Simulation summary

An N atom (bonded to 2 C and Zr, and to Zn of the surface) of intact adsorbed ZrCp(NMe2)3 on bare amorphous InGaZnO4 (coverage 0.86 per nm²) was studied in HSE06 ΔSCF on r2SCAN+rVV10 geometries (remark: not checked against measurements; one small patch, and a learned potential made the glass; at best metastable, as a reacted form is lower), where its N 1s CLS w.r.t. N coordinated to 2 C and 1 Zr in the free CpZr(NMe2)3 molecule equals 1.70 eV.
An In atom (neighbours O at 2.10, 2.14, 2.18, 2.19 and 2.28 Å; nearest metal Ga at 2.97 Å; 5.08 Å from the defect) at an O vacancy (charge +1; the missing O was bonded to 1 In and 2 Ga; nearest metals In at 1.6 Å, Ga at 2.6 Å, Ga at 3.1 Å, Zn at 3.3 Å and Ga at 3.4 Å) in amorphous indium gallium zinc oxide with an atomic ratio of In:Ga:Zn = 1:4:1 was studied in r2SCAN (remark: a learned potential made the glass; this form is never the stable one in HSE06), where its local s spin magnetization inside the PAW sphere equals 0.002 electrons, its n_p↑ − n_p↓ within the atomic PAW sphere equals 0.000 electrons and its net spin of d character in the atom's projector augmented-wave sphere equals 0.000 electrons.
Within scalar-relativistic LDA, an isolated pair of neutral He and Na atoms (lowest electronic state found, relative to the separate atoms) (remark: not checked against measurements) is found to have a two-body interaction energy at 0.05 Å separation of 4642.0 eV, a two-body interaction energy at 0.07 Å separation of 2991.8 eV, a two-body interaction energy at 0.1 Å separation of 1814.2 eV, a two-body interaction energy at 0.125 Å separation of 1290.4 eV, a two-body interaction energy at 0.15 Å separation of 955.3 eV and a two-body interaction energy at 0.2 Å separation of 565.0 eV.
the second transition state in the aqueous cleavage of the Si-Si bond of Si(SiH3)F2-SiH3 (a cluster model of silicon) by HF2⁻ (3 further explicit waters, etchant at 1 mol/L, associative path; at this point: Si-F forms and H transfer) was studied in ωB97M-V/SMD//B3LYP-D4, where its Wiberg bond index (WBI) for the Si-Si bond to the departing group equals 0.86, its IAO net charge q(Si) of the central atom equals 1.28 e, its IAO partial charge of the leaving silicon atom equals 0.24 e and its Wiberg bond order of the Si–F bond being formed equals 0.18.
CH3NC(CH3)NCH adsorbed on Ru/Si-terminated CsCl-type RuSi(110) was studied in optB88-vdW//rev-vdW-DF2 (remark: the same calculation in rev-vdW-DF2 missed its lab check), where its formation energy relative to CH4(g), NH3(g) and H2(g) equals 4.40 eV.
[WO(O2)2(OH)2]²⁻ dissolved in water (distorted pentagonal bipyramidal, singlet, ligand bound by 4 O; ligand, in any protonation state: peroxide) was studied in B3LYP-D4/C-PCM with no outer waters, where its highest normal-mode frequency (harmonic) equals 3821 cm-1.
Within PBEsol, Zr3O (P6322) (r2SCAN structure) is found to have a Sharvin conductance per unit area through the (0001) plane of 0.555 ×10¹⁵ S/m², a Sharvin conductance per unit area through the (10-10) plane of 0.271 ×10¹⁵ S/m², a Sharvin conductance per unit area through the (11-20) plane of 0.273 ×10¹⁵ S/m² and a Sharvin conductance per unit area through the (10-11) plane of 0.454 ×10¹⁵ S/m².
the reaction CCC* → C2* + C* on Si-terminated MnP-type RhSi(011) (axes b < a < c) was studied in harmonic transition-state theory on optB88-vdW//rev-vdW-DF2 (remark: the same calculation in rev-vdW-DF2 missed its lab check on barriers), where its log10 of the rate constant of the forward reaction in s⁻¹ at 200 °C equals -10.1, its log10 of the rate constant of the forward reaction in s⁻¹ at 300 °C equals -6.0, its log10 of the rate constant of the forward reaction in s⁻¹ at 400 °C equals -3.1 and its common logarithm of the rate constant of the back reaction in s⁻¹ per site, at 300 °C and unit coverages equals 1.6.
Within r2SCAN+rVV10//rev-vdW-DF2, CHCHC(C(C)(CH))CHCHC adsorbed on Ru(10-11) (remark: the same calculation in rev-vdW-DF2 missed its lab check) is found to have an E_form using CH4 gas and H2 gas as references of 8.54 eV.
Within transition-state theory on PBE0-D3(BJ) with Lindemann falloff, the gas-phase reaction Al(CH3)2Br → Al(CH2)Br + CH4 (remark: the same calculation in ωB97M-V missed its lab check on main-group rates) is found to have a log10 of the rate coefficient in s⁻¹ at 300 °C with N2 as bath gas at 100 Pa of -16.9.
the gas-phase dissociation TiCpMe3 → TiMe3 + Cp was studied in PBE0-D3(BJ)//ωB97X-D3(BJ) (remark: not checked against measurements), where its bond strength (BDE, 0 K) equals 3.66 eV.
Within rev-vdW-DF2 on r2SCAN+rVV10 geometries, the reaction Si-O + HF → Si-F + H-O of one molecule with one Si-O bond in amorphous SiO2 structure of typical density obtained via bond-switching moves (at one 1.64 Å bond picked for a low transition state, with the attacked Si bonded to 4 O, and the leaving O to 2 Si at an angle of 129° to the bond) (remark: the same calculation in r2SCAN+rVV10 missed its lab check on reaction energies; the glass is a bond-switching model) is found to have an energy of reaction from the separated gas molecule and glass, negative when energetically favored of -0.20 eV.